Calculated properties

monoclinic PdGeSeS₂ (space group C2/m, monoclinic), F_S defect, site 4i at 0.13 0 0.96 / HSE06 hybrid DFT / (+/0) thermodynamic transition level above the valence band edge: 1.25 eV / (+/0) thermodynamic transition level below the conduction band edge: 0.79 eV / (0/−) thermodynamic transition level above the valence band edge: 1.38 eV / (0/−) thermodynamic transition level below the conduction band edge: 0.66 eV
tetragonal cadmium zinc selenide CdZn₄Se₅ (space group I-4m2, tetragonal), Li_Cd defect / r²SCAN with HSE06 band edges (remark: further charges may be stable) / (0/−) thermodynamic transition level above the valence band edge: 0.16 eV / (0/−) thermodynamic transition level below the conduction band edge: 1.95 eV
orthorhombic silver thioarsenate (space group Pmn2₁, orthorhombic), F_S defect, site 2a at 0 0.1 0.61 / r²SCAN with HSE06 band edges (remark: further charges may be stable) / (+/−) thermodynamic transition level above the valence band edge: 0.83 eV / (+/−) thermodynamic transition level below the conduction band edge: 0.73 eV
orthorhombic strontium thorium bromide SrThBr₆ (space group Pmma, orthorhombic), V_Sr defect / r²SCAN+rVV10 with HSE06 band edges / (−/2−) thermodynamic transition level above the valence band edge: 1.38 eV / (−/2−) thermodynamic transition level below the conduction band edge: 2.43 eV
defect chalcopyrite ZnGa2Te4 (space group I-4), Ga on Zn's site / r²SCAN+rVV10 with HSE06 band edges / (+/−) thermodynamic transition level above the valence band edge: 1.52 eV / (+/−) thermodynamic transition level below the conduction band edge: 0.28 eV
Sc2WO6 (space group P42/mnm), W on Sc's site / HSE06 hybrid DFT / (3+/2+) thermodynamic transition level above the valence band edge: 3.00 eV / (3+/2+) thermodynamic transition level below the conduction band edge: 0.93 eV / (2+/+) thermodynamic transition level above the valence band edge: 3.07 eV / (2+/+) thermodynamic transition level below the conduction band edge: 0.86 eV / (+/0) thermodynamic transition level above the valence band edge: 3.33 eV / (+/0) thermodynamic transition level below the conduction band edge: 0.60 eV
BaSr2AlO4F (space group I4/mcm), F vacancy / DD-RSH-CAM / (+/0) thermodynamic transition level above the valence band edge: 4.33 eV / (+/0) thermodynamic transition level below the conduction band edge: 3.53 eV / (0/−) thermodynamic transition level above the valence band edge: 5.92 eV / (0/−) thermodynamic transition level below the conduction band edge: 1.94 eV
rhombohedral lanthanum molybdenum oxide La₆MoO₁₂ (space group R-3, rhombohedral), V_La defect / r²SCAN with HSE06 band edges (remark: further charges may be stable) / (3+/2+) thermodynamic transition level above the valence band edge: 0.74 eV / (3+/2+) thermodynamic transition level below the conduction band edge: 2.99 eV / (2+/0) thermodynamic transition level above the valence band edge: 1.32 eV / (2+/0) thermodynamic transition level below the conduction band edge: 2.40 eV / (0/3−) thermodynamic transition level above the valence band edge: 1.52 eV / (0/3−) thermodynamic transition level below the conduction band edge: 2.20 eV